Σ75 52.2° asymmetric (3 -4 0)/(2 -11 10) GB in fcc Cu with segregated H, lowest arrangement found, 2.09 solute atoms per nm²; r2SCAN (remark: not checked against measurements; the solute changed the boundary's structure; may depend on the cell's size); E_seg relative to the most stable site in bulk Cu, averaged per solute atom (negative if bound) -0.37 eV
aqueous-phase scission of the gallium–arsenic bond in Ga(OH)₂(H₂O)-AsH₂ (a molecular model for GaAs) by H₃PO₄, 2 further explicit waters, etchant at 1 mol/L, a path on which the metal first binds the new group; PBE0-D3(BJ)/SMD//B3LYP-D4 (remark: this method missed its lab check; includes the metal's uptake of water; the metal may hold too few waters); reactant-complex free energy at 25 °C, referenced to the free reactants -32.8 kJ/mol; G(TS1) − G(separated reactants) for Ga–O formation at 25 °C 8.0 kJ/mol; Gibbs free energy of the first intermediate (bond intact, new non-water ligand on the metal) relative to the separated reactants at 25 °C -41.7 kJ/mol; ΔG(separated reactants → TS2) at 25 °C with 2 H transfers in TS2 16.0 kJ/mol; G(INT2) − G(separated reactants) at 25 °C (bond intact, new non-aqua ligand on the metal) -17.8 kJ/mol; free energy of the product complex with respect to the isolated reactants at 25 °C -13.4 kJ/mol
gas-phase reaction [InFCl2]2 → 2 InFCl2; ωB97M(2)//PBE0-D3(BJ); Δ_dissH(298 K) 197.4 kJ/mol
clean TiN(100), reaction Ru(tmm)(CO)3 → Ru(tmm)(CO)2* + CO* (Ru(tmm)(CO)3 = tricarbonyl(trimethylenemethane)ruthenium) at a full inhibitor layer of benzenethiol (bound by PhSH → C6H5S* + ½ H2; 2.8 per nm²), 1.78 nm² cell; r2SCAN+rVV10 (remark: not checked against measurements; other bonds change too); reaction energy before product desorption, relative to the separated reactants 0.14 eV
c-indium sesquioxide, interstitial O complexed with interstitial O, charge 0; r2SCAN (remark: such values missed their lab check); O 1s binding-energy shift from the defect-free crystal in the initial-state approximation (average of 2 atoms 1.4 Å from the defect center) 1.10 eV; initial-state O 1s core-level shift ΔE_B with respect to the perfect crystal for the atom at 1.7 Å from the defect centre 1.75 eV; initial-state O 1s core-level shift ΔE_B with respect to the perfect crystal for the atom at 2.1 Å from the defect centre 1.78 eV; initial-state O 1s core-level shift ΔE_B with respect to the perfect crystal for the atom at 2.5 Å from the defect centre 0.00 eV; initial-state O 1s core-level shift ΔE_B with respect to the perfect crystal for the atom at 2.7 Å from the defect centre -0.10 eV; initial-state O 1s core-level shift ΔE_B with respect to the perfect crystal for the atom at 3.1 Å from the defect centre -0.01 eV
a-SiO₂ with a surface OH coverage of 4.1 per nm², RuO4 adsorbed on a full inhibitor layer of butanoic acid (bound by nPrCOOH + OH* → C4H7O2* + H2O; 3.4 per nm²), 1.45 nm² cell; transition-state theory on HSE06-D3(BJ)//r2SCAN+rVV10 (remark: not checked against measurements; one patch of a glass that a learned potential made; the slab has a lower form; with estimated vibrations); E_a(molecular desorption, 250 °C) in the Arrhenius rate law 0.42 eV; log10 of the rate constant for non-dissociative desorption in s⁻¹ at 150 °C 10.4; log10 of the rate constant for non-dissociative desorption in s⁻¹ at 250 °C 11.3; log10 of the rate constant for non-dissociative desorption in s⁻¹ at 350 °C 12.0
Al₃Ru₄B₂ (P4/mmm), r2SCAN structure; r2SCAN + Boltzmann transport with a constant mean free path (remark: this method missed its lab check; the mean Hall coefficient's sign depends on the scattering that is assumed; the bands' parts of the mean Hall coefficient nearly cancel, so unequal scattering could change even its sign; so anisotropic that a polycrystal's value can lie far from the mean); ordinary R_H at 295 K (H ∥ a, low-field limit, negative if electron-like) 3.30 ×10⁻¹⁰ m³/C; normal Hall coefficient at 295 K in a weak magnetic field parallel to c (negative for n-type conduction) -7.92 ×10⁻¹⁰ m³/C; ordinary ⟨R_H⟩ (295 K, B → 0, orientation average) -0.441 ×10⁻¹⁰ m³/C
zinc-blende GeSi (F-43m), B on Si's site, ordered model, charge -1, no free-carrier scattering, 1e20 defects/cm³, 300 K, relaxation-time approximation; PBEsol (partly with r2SCAN force constants) + T-matrix and Boltzmann transport (remark: the same calculation in r2SCAN missed its lab check on dopants that give free carriers; the real, disordered material conducts heat much less well); phonon frequency at 50% thermal conductivity accumulation 1.7 THz; phonon mean free path Λ corresponding to a normalized cumulative thermal conductivity of 50% 1000 nm
an adlayer of PF3 on Al/Co-terminated CoAl(110), 0.91 nm² cell; r2SCAN+rVV10//rev-vdW-DF2 (remark: not checked against measurements; the energy of spin polarization is rev-vdW-DF2's; the slab's lower magnetic state isn't used); mean adsorption energy per adsorbate at 5.5 per nm² (negative values mean binding) -2.11 eV
isolated neutral S–Ta diatomic system, lowest electronic state found, relative to the separate atoms; scalar-relativistic PBE0 (remark: not checked against measurements); pair interaction energy at an interatomic distance of 0.6 Å 876.3 eV; pair interaction energy at an interatomic distance of 0.7 Å 515.8 eV; pair interaction energy at an interatomic distance of 0.8 Å 317.5 eV
heavily doped Si (Fd-3m) with Bi substituting for 1.85% of the host atoms (9.2×10²⁰ cm⁻³), periodic array of neutral dopants, at the undoped r2SCAN lattice, no spin-orbit coupling; TASK on r2SCAN geometries (remark: the same calculation in HSE06 missed its lab check); computed shift in band-gap energy when the undoped host is given as many electrons, balanced by a uniform positive background charge -0.021 eV; electron optical effective mass (undoped host, same electron concentration, jellium background) 0.352 m_e; Drude plasma frequency of the pristine host with the same electron concentration and a uniform compensating background 1.90 eV
dissociation of adsorbed Mo(OH)Cl₄ into adsorbed MoCl₄ and OH on the Si-terminated Mo₃Si(110) surface; harmonic transition-state theory on rev-vdW-DF2 (remark: this method missed its lab check on barriers); log10 of the forward rate constant in s⁻¹ at 200 °C 10.3; log10 of the forward rate constant in s⁻¹ at 300 °C 10.8; log10 of the forward rate constant in s⁻¹ at 400 °C 11.1; log10(k_rev/s⁻¹) at 300 °C, per site at unit coverages 8.4
supported Ti_3 cluster on bare ZrN(100), lowest form found, unreacted with the surface; PBEsol (remark: the same calculation in r2SCAN+rVV10 missed its lab check); energy gain per atom on clustering of isolated adatoms (positive if clustering is favourable) 0.78 eV; dissociation energy for loss of one atom as an isolated adatom 1.07 eV; per-atom energy with the bulk metal as zero 1.19 eV; E_b/n relative to isolated gas-phase atoms (positive = bound) 4.63 eV
gas-phase abstraction Ru(Me-amd)2(CO)2 + H → Ru(CH3NC(CH3)NCH2)(Me-amd)(CO)2 + H2, Me-amd: N,N'-dimethylacetamidinate; ωB97X-D3(BJ); Hirshfeld stockholder charge on the first product's ruthenium atom 0.42 e; d(H–H) of the new bond in the second product 0.76 Å; Mayer bond order between the two newly bonded H atoms of the second product 1.00
Ru (elemental ruthenium) (P6₃/mmc), Mn substituting for Ru at an ⟨a⟩-type edge dislocation on the prismatic plane, Burgers vector 1/3⟨11-20⟩, line along [0001], glide plane (1-100), one defect per 8.5 Å of line; r2SCAN on PBEsol geometries (remark: this method missed its lab check in other metals); E_b to the dislocation, positive if attractive 0.41 eV
clean Si-Co-Si trilayer-terminated CoSi₂(111), C atom (in C2H5; bonded to 3 H and C; one of 2 alike) of reacted AlEt3 (split into C2H5Al (on Co and Si) and 2 × C2H5 (on Si)), coverage 0.91 per nm²; r2SCAN+rVV10 (remark: other products may be lower); bond length d(C-H) 1.09 Å; d_C-C 1.52 Å; vertical offset Δz from the highest non-H atom of the pre-adsorption surface 2.7 Å
bare W(110), reaction Hf(NEtMe)4 → Hf(NEtMe)3* + NEtMe* (Hf(NEtMe)4 = tetrakis(ethylmethylamido)hafnium) at a full inhibitor layer of 3-hexyne (bound by hexyne → C6H9* + ½ H2; 3.4 per nm²), less one molecule per cell,, 1.48 nm² cell, gas at 10 Pa; transition-state theory on rev-vdW-DF2//r2SCAN+rVV10 (remark: not checked against measurements; from a constrained structure, not a true saddle; with estimated vibrations); common logarithm of the forward reaction rate coefficient (per second, from the adsorbed state) at 250 °C -37.6
monoclinic HfO2 (P21/c), Os on Hf's site, net spin 1 μB at charge +3 and 2 μB at charge +2; DD-r2SCAN (remark: the host also self-traps holes; such barriers missed their lab check, and real ones can be far lower); classical hole trapping barrier from configuration-coordinate potential energy curves, defect charge +2 before capture 0.01 eV; hole capture barrier from Marcus theory (initial charge state +2) 0.01 eV
wurtzite-type ZnO with calcium substituted on 50% of the cation sites, stress-free, one quasi-random Zn24Ca24O48 cell, lowest unconstrained path found for polarization reversal in 48 formula units; PBEsol (remark: not checked against measurements); ferroelectric switching barrier 12.9 meV per formula unit
wurtzite Zn0.67Mg0.33O with uncompensated vacancies on 2.08% of the O sites, stress-free, one quasi-random Zn32Mg16O47 cell; PBEsol (remark: not checked against measurements); ε_11^S (static, ⊥ c) 8.35; ε_zz (static, z ∥ c) at constant strain 9.32
a-C:H network whose H atomic fraction is 36% (represented by C₉₆H₅₄), one Xe atom; rev-vdW-DF2 on r2SCAN+rVV10 geometries (remark: not checked against measurements; the glass is a bond-switching model; in some cells the gas is partly an ion, which semilocal DFT favours); activation energy for permeation, from the gas phase to the top of the easiest path through the glass (median of 5 cells) 4.16 eV; migration barrier from the lowest-energy site to the highest saddle point on the most favorable path through the glass, median across 5 simulation cells 3.81 eV
w-aluminium nitride, Cl dopant on a N site, neutral, Cl relaxed off the site, 1e20 defects/cm³; PBEsol (partly with r2SCAN force constants) + T-matrix and Boltzmann transport (remark: the same calculation in r2SCAN missed its lab check; the change in the bonds probably reaches beyond the atoms calculated); mode-averaged phonon-defect scattering rate at ν = 2 THz 15 ns⁻¹; mode-averaged phonon-defect scattering rate at ν = 3 THz 470 ns⁻¹; mode-averaged phonon-defect scattering rate at ν = 4 THz 150 ns⁻¹; mode-averaged phonon-defect scattering rate at ν = 6 THz 190 ns⁻¹; mode-averaged phonon-defect scattering rate at ν = 8 THz 170 ns⁻¹; mode-averaged phonon-defect scattering rate at ν = 12 THz 200 ns⁻¹
amorphous indium zinc oxide with an atomic In:Zn ratio of 1:1, O atom (neighbours Zn at 1.98 Å (which has 4 O), Zn at 1.99 Å (4 O), In at 2.12 Å (6 O), In at 2.38 Å (6 O)), defect-free, quenched sample 3, 1 eV broadening, energy scale calibrated to ZnO's measured peak; r2SCAN with a full core hole (remark: such values missed their lab check; a learned potential made the glass); O K-edge absorption onset at a cross section of 0.25 Mb 531.84 eV; O K-edge absorption centroid position in the 528–548 eV window 538.30 eV; O K-edge NEXAFS peak position (1st of 2) 533.9 eV; photon energy of O K-edge absorption peak 2 of 2 538.4 eV
Y in place of Zr paired with a vacancy of O at the 180° domain wall on (100) in polar orthorhombic (Pca21) ZrO2, with the tetragonal pattern kept and the polar layers in register, charge +1, defect at (0, 0, 0) and (0.25, -0.25, 0.25) of the non-polar parent's cell, 3-fold O site, one defect per 51 Å² of wall, wall moving with oxygen staying in its cation tetrahedron; HSE06 on r2SCAN+rVV10 geometries (remark: not checked against measurements; depends on the cell's width); clean-wall barrier for an equal wall area 0.210 eV